When a 2D slab of indium(III) telluride (C2/m) (1 ML) is calculated with rVV10, the cleavage energy is 0.33 J/m².

When a sheet of Mo3S2SeTe3 (Cm) (2 layers) is calculated with r2SCAN+rVV10, the cleavage energy is 0.41 J/m².

We ran HSE06+D3 on a 2D slab of SrBiSe$_2$F (P4/nmm) (1 ML) and found that its cleavage energy is 0.45 J/m².

When a sheet of Ta7Se12 (C2/m) (2 layers) is calculated with r2SCAN+D3(BJ), the cleavage energy is 0.51 J/m².

We ran PET-OMat-S+D3(BJ) (machine-learned potential) on a 2D slab of ZrSn$_2$S$_5$Se (Cm) (1 ML) and found that its cleavage energy is 0.33 J/m².

We ran LDA on a 2D slab of titanium disulfide (C2/m) (number of layers: 4) and found that its cleavage energy is 0.37 J/m².

We ran r2SCAN+D3(BJ) on a 2D slab of Hf$_5$S$_7$Se$_3$ (Cm) (1 ML) and found that its cleavage energy is 0.33 J/m².

When a sheet of Cu2HfSe3 (P21/m) (1 layer) is calculated with r2SCAN+D3(BJ), the cleavage energy is 0.39 J/m².

When a sheet of Mo4ReS9Te (Cm) (1 layer) is calculated with r2SCAN+D3(BJ), the cleavage energy is 0.42 J/m².

When a 2D slab of CoPtSe$_4$ (P2/m) (number of layers: 2) is calculated with rVV10, the cleavage energy is 0.81 J/m².

We ran rVV10 on a sheet of InSbS3 (C2/m) (1 layer) and found that its cleavage energy is 0.34 J/m².

We ran HSE06+D3 on a sheet of InSb3STe5 (Cm) (1 layer) and found that its cleavage energy is 0.25 J/m².